Computed values

Task: estimate the r²SCAN result for BiCuO$_{2}$ (C2/m).
Answer: mean Bader basin volume (Bi) 20.2 Å³, mean Bader basin volume (Cu) 20.6 Å³ and mean Bader basin volume (O) 14.0 Å³

Task: estimate the r²SCAN result for C14H8Cl2N4O2 (C2/m).
Answer: r2SCAN gap without the coupling 3.74 eV

Q: What does r²SCAN give for V$_{5}$Ga$_{2}$Si (I4/mcm)?
A: The mean Bader basin volume (V) is 11.8 Å³, the mean Bader basin volume (Ga) is 16.3 Å³ and the mean Bader basin volume (Si) is 18.9 Å³.

Task: estimate the HSE result for La2NiPd3As4 (P-4m2).
Answer: calculated band gap 0.0 eV

Q: What does r²SCAN+rVV10 give for ReH$_{6}$Cl$_{12}$ (P$\bar{1}$)?
A: The nearest neighbours (H–Cl) is 1.30 Å and the nearest neighbours (Re–Cl) is 2.28 Å.

Q: What does r²SCAN+rVV10 give for Tl$_{2}$MnHf$_{2}$Se$_{6}$ (C2/m)?
A: The hole mass (at 10° from [101]) is 0.28 m_e, the hole mass (at 20° from a) is 1.5 m_e and the hole mass (along b) is 3.0 m_e.

Q: What does r²SCAN give for PtIn$_{6}$Ge$_{2}$ (P$\bar{6}$2m)?
A: The resistivity times mean free path along worst axis is 15.0 ×10⁻¹⁶ Ω m².

Task: estimate the r²SCAN+rVV10 result for C$_{7}$H$_{6}$ClNO (P2$_{1}$/c).
Answer: volume 10 Å³ per atom